crystal  symmetry  functional  result
Ti5Co  Cmcm  r2SCAN  net magnetic moment 0.00 μB per atom
ZnTiAs2O6  Pm  r2SCAN  energy above hull 75 meV/atom; cohesive energy 4.80 eV/atom; density 4.38 g/cm³
V3CrMn2  P4/mmm  r2SCAN  states at the Fermi level 0.40 per eV per atom
Sr2RhCu3Ga4  P-4m2  r2SCAN  field gradient Vzz (Sr) -0.39 ×10²¹ V/m²; field gradient's asymmetry (Sr) 0.41; quadrupole coupling size (Sr) 2.90 MHz; highest NQR line (Sr) 0.476 MHz
BaPb3S4  Cmmm  r2SCAN+rVV10 shifted to the HSE06 gap  refractive index at 589 nm (along a) 3.72; refractive index at 589 nm (along b) 3.80; refractive index at 589 nm (along c) 3.75
Cs3(O2)2  Fdd2  HSE06  calculated band gap 0.29 eV
Tl2UPu2Se6  C2/m  r2SCAN+rVV10  nearest neighbours (U–Se) 2.83 Å; nearest neighbours (Pu–Se) 2.90 Å; nearest neighbours (Tl–Se) 3.29 Å
MgTiWO6  P-31c  r2SCAN  electrons per atom (filled shells, Ti 3d) 1.9; band centre from the valence band top (filled shells, Ti 3d) -3.16 eV; electrons per atom (filled shells, W 5d) 3.0; band centre from the valence band top (filled shells, W 5d) -4.32 eV; electrons per atom (filled shells, O 2p) 4.9; band centre from the valence band top (filled shells, O 2p) -2.34 eV
SrCa3Te4  Cmmm  r2SCAN+rVV10  nearest neighbours (Ca–Te) 3.16 Å; nearest neighbours (Sr–Te) 3.27 Å
Ba2Pd3As  Pmm2  r2SCAN  mean Bader charge (Ba) 1.31 e; mean Bader charge (Pd) -0.65 e; mean Bader charge (As) -0.67 e
GaPSe4  C222_1  r2SCAN+rVV10  mean electron effective mass 0.70 electron masses
B2 LuHg  -  r2SCAN  reflectance (450 nm) 55 %; reflectance (550 nm) 51 %; reflectance (633 nm) 51 %; reflectance (650 nm) 51 %